DFT results

Task: estimate the r²SCAN result for the (100) facet of Pt-Pd-Ni compound Pt₂PdNi₆ [P4₂/mnm] (t_film = 15.3 Å).
Answer: surface energy 2.29 J/m2

Task: estimate the r²SCAN+rVV10 result for the (112̄0) facet of CaZnSi (calcium zinc silicide) [P6₃/mmc] (t_film = 4.2 Å).
Answer: surface energy 1.26 J/m2

Q: What does vdW-DF2 give for the (101) surface of BaCo2N2 [I4/mcm] (10.0 Å film) (remark: doubtful: it includes the strain energy of another functional's geometry)?
A: The surface energy is 0.85 J/m2.

Q: What does r²SCAN+rVV10 give for the (100) facet of TiCoGe (titanium cobalt germanide) [Pnma] (t_film = 9.2 Å)?
A: The surface energy is 2.50 J/m2.

Q: What does vdW-DF2 give for the (112̄0) facet of Co-Pt-Cu compound Co₃PtCu₃ [R3m] (t_film = 6.4 Å) (remark: doubtful: it includes the strain energy of another functional's geometry)?
A: The surface energy is 1.20 J/m2.

Q: What does r²SCAN give for the (110) facet of Au-Ag-Zn compound AuAg₆Zn₂ [C2/m] (t_film = 11.4 Å)?
A: The surface energy is 1.08 J/m2.

Task: estimate the HISS result for the (110) surface of Mo3Cr [P4/mmm] (8.7 Å film) (remark: doubtful: it includes the strain energy of another functional's geometry).
Answer: surface energy 3.56 J/m2

Q: What does r²SCAN+SOC give for the (100) facet of SrPd₂Sb₂ (strontium palladium antimonide) [P4/nmm] (t_film = 6.9 Å) (remark: doubtful: it includes the strain energy of another functional's geometry)?
A: The surface energy is 0.77 J/m2.

Q: What does r²SCAN give for the (100) surface of Co3B [Pnma] (12.7 Å film)?
A: The surface energy is 2.87 J/m2.

Task: estimate the GGA-PBEsol result for the In₄GaNAs₄(100) surface [I4̄] (t_film = 13.6 Å).
Answer: surface energy 0.87 J/m2

Q: What does vdW-DF-C09 give for the La₆C₂N(010) surface [C2/m] (t_film = 5.5 Å) (remark: doubtful: it includes the strain energy of another functional's geometry)?
A: The surface energy is 1.24 J/m2.

Q: What does mBEEF give for the (101̄0) facet of Y₃PdAl₃Si₂ (yttrium palladium aluminum silicide) [P6̄2m] (t_film = 5.9 Å) (remark: doubtful: it includes the strain energy of another functional's geometry)?
A: The surface energy is 1.22 J/m2.